crystal	symmetry	case	method	result
LuCu5	F-43m	-	rSCAN	DOS near EF (about ±0.2 eV) 0.529 states/eV per atom
Rh2NiCu	Cm	-0.75% uniaxial strain along [100]	DFT (LDA)	DOS near EF (about ±0.2 eV) 1.441 states/eV per atom; Fermi velocity averaged over the Fermi surface 2.041 10⁵ m/s; elastic strain energy 0.382 meV atom⁻¹; uniaxial stress (tension positive) -1.452 GPa